Simulation summary

tetragonal Ba2InSbO6 (space group P4/mmm, #123) | r2SCAN | volume 14.5 Å³/atom
trigonal Ca3FeNb2O9 (space group P-3m1, #164), under an applied pressure of 6 GPa | r2SCAN | volume 12.0 Å³/atom
tetragonal Ag6CdGa (space group P4/mmm, #123) | PET-MAD-S 1.6 (machine-learned potential) | formation energy -0.01 eV/atom
TaS2 (space group R-3m), at 0.5 GPa | LDA | calculated band gap 0.00 eV
orthorhombic SnPbGe4Si10 (space group Amm2, #38), (010) biaxial strain, ε = +0.75% | GFN1-xTB (tight binding) | energy relative to the unstrained cell 1.073 meV/atom | mean in-plane stress, positive in tension 0.968 GPa
tetragonal Ti4CoAg3 (space group P4/mmm, #123) | r2SCAN | volume 16.2 Å³/atom
monoclinic Ta4ReS10 (space group Cm, #8), using the Ta4ReSe10 cell parameters | PBEsol | density of states within about 0.4 eV of the Fermi level 0.423 states/eV per atom | largest spin moment on one atom 0.000 μB
HfPd8 (space group I4/mmm) | PBEsol | formation energy -0.45 eV/atom